First-principles data

With r2SCAN-D4//ωB97X-D3(BJ), we obtain for cleavage of the Mo(CO)–H bond in gas-phase MoH(CO) (remark: not checked against measurements) a BDE at 0 K of 2.70 eV. With HSE06, we obtain for Cl_i in amorphous InGaZnO4 (site where the -1 charge state is a chloride anion, Cl coordinated to three In atoms at 2.57, 2.71 and 2.99 Å, EF at the conduction band edge, with respect to 1/2 Cl2) (remark: a learned potential made the glass; not checked against measurements; one site in one model) an E_f (q = -1) of -1.04 eV. Calculations on one Ar atom in HfSiO4 in non-crystalline form (at one supercell's bottleneck, ringed by 4 Hf, 2 Si and 6 O atoms and centred 2.01 Å from the nearest atom of the empty host, with a closest Ar–O contact of 2.61 Å) with r2SCAN+rVV10 (remark: not checked against measurements; a learned potential made the glass; the top is approximate, as no saddle converged) yield a permeation activation energy EP (maximum along the most favorable pathway through the glass, measured from the free gas) of 1.42 eV, an energy barrier for diffusion along the easiest path through the glass (highest point minus lowest-energy site) of 1.76 eV and a ZPVE contribution to the permeation energy barrier of 0.03 eV. Calculations on the band of the rock of SiH2 bonded to Si (mixed with the wag of SiH2 bonded to Si; one mode per cell) at the reacting site after the step Si2H6(g) → Si2H5* + H* (at the two atoms of one dimer (bare Si and bare Ge)) on clean (2 × 1) Si(001) surface (2.4 nm² supercell) with rev-vdW-DF2 (remark: not checked against measurements; the product may have lower forms) yield an integrated IR absorption intensity per cell, polarised along the surface normal of 12 km/mol. With transition-state theory on HSE06-D3(BJ)//r2SCAN+rVV10, we obtain for the reaction [C4H10O3P]* + Ru(tmm)(CO)3 → [C4H10O3P]Ru(tmm)(CO)2* + CO (Ru(tmm)(CO)3 = tricarbonyl(trimethylenemethane)ruthenium) at a full inhibitor layer of butylphosphonic acid (bound by BuPO3H2 + OH* → PC4H10O3* + H2O; 3.4 per nm²) on amorphous SiO2 surface with an OH density of 4.1 nm⁻² (in-plane cell area 1.45 nm², pressure of the gas 10 Pa) (remark: not checked against measurements; an unconfirmed saddle; one patch of a glass that a learned potential made; the slab has a lower form; with estimated vibrations) an Arrhenius activation energy of the reaction from the adsorbed state at 250 °C of 1.84 eV, a lg(k/s⁻¹) for the reaction starting from the adsorbed state, 250 °C of -5.8, a common logarithm of the rate coefficient for the reverse process (per second) at 250 °C of 6.6 and a log10 γ (γ = reaction probability per collision) at 250 °C of -18.3. Calculations on the reaction C6H6N* + H* → aniline at a full inhibitor layer of aniline (bound by aniline + OH* → C6H6N* + H2O; 2.3 per nm²) on hydroxylated m-ZrO2(-111) with 4.5 × 10¹⁴ bridging OH/cm² (1.33 nm² surface unit cell) with HSE06-D3(BJ)//r2SCAN+rVV10 (remark: r2SCAN+rVV10 missed its lab check on layers' densities and losses) yield a reaction barrier of 0.33 eV, an energy change of reaction, with the products still adsorbed of -0.12 eV, an E_rxn, separated final state of 1.80 eV and an E_des of the gaseous product of 1.91 eV. With harmonic transition-state theory on r2SCAN+rVV10//rev-vdW-DF2, we obtain for the reaction dmpd* + O* → CH3C(CH)CHC(CH2)CH3* + OH* on Ru(0001) (dmpd: 2,4-dimethylpentadienyl) (remark: the same calculation in rev-vdW-DF2 missed its lab check on barriers) a log10(kf/s⁻¹) at 200 °C, per site at unit coverages of -1.9, a log10(kf/s⁻¹) at 300 °C, per site at unit coverages of 0.8, a log10(kf/s⁻¹) at 400 °C, per site at unit coverages of 2.6 and a log10 kb (s⁻¹ per site, unit coverages) at 300 °C of 3.7. Calculations on Pca2₁ HfO2 ((001) thin film under -3% biaxial strain) with HSE06 on r2SCAN+rVV10 geometries (remark: not checked against measurements) yield a computed energy gap of 6.06 eV. With B2GP-PLYP-D3(BJ)//ωB97X-D3(BJ), we obtain for dissociative ionization of gas-phase CH2ClBr by electron impact to give CHClBr⁺ + H + 2e⁻ (remark: this method's mean absolute error is over its lab check's limit) a 0 K thermochemical limit for the reaction of 12.13 eV. With r2SCAN-D4//ωB97X-D3(BJ), we obtain for the gas-phase ion-pair formation e⁻ + AlMePh → AlMe⁺ + Ph⁻ + e⁻ (remark: not checked against measurements) a 0 K thermochemical limit for the reaction of 9.12 eV. With rev-vdW-DF2, we obtain for subsurface interstitial N under the Cu(111) surface (2.0 N atoms/nm², most stable site up to 2.15 Å deep) a maximum relaxation distance of any host atom of 0.23 angstrom and an energy cost of distorting the host lattice of 0.54 eV. With rev-vdW-DF2, we obtain for the SiHCl* → SiCl* + H* step on the Si-terminated IrSi(011) slab (axes b < a < c) (remark: this method missed its lab check; the saddle has no imaginary mode on a rigid slab) an energy barrier for the surface reaction from the adsorbed initial state of 0.33 eV. With PBEsol ΔSCF on HSE06 geometries, we obtain for a Si atom (bonded to 4 O at 1.60 to 1.62 Å; 6.0 Å into the amorphous SiO2 from the interface) in a stack of SiO2 on Si(001) under 1.5% biaxial tension (remark: atoms' shifts narrowly missed their lab check; one small model of the interface; the frozen core made Si's shifts 12% too large in test molecules; includes this model's interface dipole) an EB − ⟨EB⟩ for Si 2p (average taken inside the Si layer) of 3.80 eV, an initial-state ΔBE(Si 2p) vs. mean line in the Si interior of 1.35 eV and a Si 2p binding-energy shift due to final-state effects (reference: average line inside the silicon) of 2.45 eV. With RPBE//rev-vdW-DF2, we obtain for EtCp-covered Ir(211) (1.09 nm² surface supercell) (remark: not checked against measurements) a ΔEf per adsorbate at 0.9 nm^-2 vs. CH4(g) and H2(g), mean of 6.50 eV, a ΔEf per adsorbate at 1.8 nm^-2 vs. CH4(g) and H2(g), mean of 6.69 eV and a ΔEf per adsorbate at 2.7 nm^-2 vs. CH4(g) and H2(g), mean of 7.10 eV. With r2SCAN-D4//ωB97X-D3(BJ), we obtain for the gas-phase dissociative electron attachment e⁻ + GaH2(NHMe) → GaH2⁻ + NHMe (remark: not checked against measurements) a 0 K thermochemical limit for the reaction of 2.37 eV. With RPBE ΔSCF on r2SCAN+rVV10 geometries, we obtain for an N atom (bonded to 2 H and C, and to Ru of the surface) of intact adsorbed MeNH2 on clean (110)-oriented RuAl surface (coverage = 1.00/nm2) (remark: not checked against measurements) a core-level N 1s binding-energy shift (relative to N bonded to 2 H and C in gaseous MeNH2, after adding the adsorbate-free surface's work function) of -0.41 eV. Calculations on gaseous RuH2Cl2 (name: dichlorodihydridoruthenium) with ωB97X-D3(BJ) yield a center-to-ligand Ru-H separation of 1.534 angstrom, a center-to-ligand Ru-Cl separation of 2.192 angstrom, a Cl–Ru–Cl angle of 167 °, a chlorine–ruthenium–hydrogen angle of 95 ° and a H–Ru–H angle of 84 °. Calculations on an O atom (bonded to 2 In and 1 Zn; 3.09 Å from the defect) at an O vacancy holding one H (charge -1; as H on metal; the missing O was bonded to 4 Zn; nearest metals Zn at 1.3 Å, Zn at 1.7 Å, Zn at 1.7 Å, Zn at 2.8 Å and In at 3.3 Å) in amorphous In-Zn mixed oxide with a molar In-to-Zn ratio of 1:3 with HSE06 on r2SCAN geometries (remark: such values missed their lab check; a learned potential made the glass; it may ionize in a larger cell; metals trap two of the electrons, and in HSE06 such forms are almost never as stable as charge +1; includes a lasting rearrangement of the glass) yield a ¹⁷O quadrupole coupling constant (C_Q) of 4.24 MHz. Calculations on F diffusing interstitially in cubic Mo [Im-3m, No. 229] (at the highest-energy saddle point for 3D diffusion, F coordinated by 5 Mo) with r2SCAN (remark: rough, from a coarse k-mesh) yield a defect relaxation volume of 11.4 Å3. Calculations on the gas-phase dissociative electron attachment e⁻ + ZnMeF → ZnF⁻ + CH3 with ωB97M-V//ωB97X-D3(BJ) (remark: not checked against measurements) yield a 0 K thermochemical limit for the reaction of 1.32 eV. With r2SCAN, we obtain for the non-dissociated screw dislocation in cubic BP [F-43m, No. 216] (Burgers vector 1/2⟨110⟩, line along ⟨110⟩, core structure: glide set, reconstructed with a double period, dipole array with cores 16 Å apart) (remark: the same calculation in HSE06 missed its lab check) a highest occupied level relative to the bulk VBM (bulk band gap 1.42 eV) of 0.16 eV and a LUMO energy above the bulk valence-band edge, with a bulk bandgap of 1.42 eV of 1.11 eV. Calculations on the Ge–vacancy pair in alpha-Ti [P63/mmc, No. 194] (minimum-energy geometry along the jump path) with PBEsol (remark: a rival form or path lies close; this method missed its lab check) yield a defect relaxation volume of -11.3 Å3. With r2SCAN+rVV10//rev-vdW-DF2, we obtain for the ALD surface step Al(N(CH3)2)F2* → AlF2* + N(CH3)2* on the Al/Ni-terminated NiAl(110) slab (remark: the same calculation in rev-vdW-DF2 missed its lab check) an energy barrier for the surface reaction from the adsorbed initial state of 1.11 eV and a saddle-point energy with respect to the gaseous reactant of -1.49 eV. Calculations on an oxidative-addition intermediate for RhCl(PF3)2(g) + SiH4(g) → RhH(SiH3)Cl(PF3)2(g) (total spin 0, having both the existing and the new bonds) with ωB97M-V//ωB97X-D3(BJ) (remark: not checked against measurements) yield a 298 K enthalpy referenced to the isolated reactants of -77.6 kJ mol⁻¹. Calculations on the 8-formula-unit perovskite SrTiO3 cell containing 1 Sc and 1 Ta in place of Ti atoms (lowest-energy configuration found, zero stress, space group P1, pseudocubic axes with a ≤ b ≤ c) with r2SCAN+rVV10 (remark: not checked against measurements; functionals give different space groups; the cell is polar, so this may be a frozen ferroelectric's response; omits the quantum motion that keeps real SrTiO3 non-polar; includes local shifts around the defects) yield a P_ionic from formal oxidation states of 11.0 μC cm⁻². Calculations on gaseous LiI⁺ (doublet, cation of: lithium iodide) with ωB97X-D3(BJ) yield a q_Hirshfeld(Li) of 0.71 e, a q_Hirshfeld(I) of 0.29 e, a Hirshfeld spin population on the Li atom of 0.03 and a Hirshfeld spin population on the I atom of 0.97. With LAK ΔSCF on r2SCAN geometries, we obtain for an Al atom (bonded to 4 O at 1.73 to 1.79 Å; 5.0 Å into the amorphous Al2O3 from the electrode's outer plane) in a stack of amorphous Al2O3 layer between (001)-oriented TiN electrodes with an additional 5.2 oxygen atoms per square nanometre (remark: atoms' shifts narrowly missed their lab check; one small model of the interface; the stack has a lower, rebuilt form; the oxide's binding energies are probably too high) an Al 2p BE (vs. EF, calibrated to one measured line) of 75.06 eV. Calculations on the gas-phase reaction Zr(NEtMe)(OMe)3 → Zr(OMe)3 + NEtMe with a collision-limit estimate on r2SCAN-D4//PBE0-D3(BJ) (remark: not checked against measurements) yield an upper bound on log10(k∞/s⁻¹) at 200 °C of -15.9, an upper bound on log10(k∞/s⁻¹) at 300 °C of -9.5 and an upper bound on log10(k∞/s⁻¹) at 400 °C of -5.0. With ωB97X-D3(BJ), we obtain for gaseous GeHEt2 (name: diethylhydridogermanium) a ZPE of 3.774 eV. With HSE06 on r2SCAN geometries, we obtain for interstitial Ga in organosilicate glass (SiCOH) with a CH3/Si ratio of 2/3 (in charge state +1, EF = (E_VBM + E_CBM)/2, averaged over the most favourable site per cell) (remark: not checked against measurements; the glass is a bond-switching model) a solution energy relative to a free Ga atom of -1.56 eV. With harmonic transition-state theory on rev-vdW-DF2, we obtain for CH3C(CH3)OH(a) → CH3C(CH3)O(a) + H(a) on the Co(0001) facet (remark: this method missed its lab check on barriers) a log10 of the forward rate coefficient in s⁻¹ at 200 °C of 7.7, a log10 of the forward rate coefficient in s⁻¹ at 300 °C of 8.7, a log10 of the forward rate coefficient in s⁻¹ at 400 °C of 9.3 and a log10 kb (s⁻¹ per site, unit coverages) at 300 °C of 0.6. Calculations on the transition state in the aqueous cleavage of the Ge-Ge bond of Ge(GeH3)(SiH3)(OH)-GeH3 (a cluster model of SiGe) by HF (3 further explicit waters, etchant at 1 mol/L, direct path with no adduct; at this point: Ge-F forms, Ge-Ge breaks and 2 H transfers) with ωB97M-V/SMD//B3LYP-D4 yield a Wiberg bond order (WBO) of the germanium–germanium bond to the leaving group of 0.04, a net atomic charge of the germanium centre from intrinsic atomic orbitals of 0.89 e, a partial charge on the leaving germanium from intrinsic atomic orbital analysis of -0.34 e and a Ge-F Wiberg bond order (forming bond) of 0.56.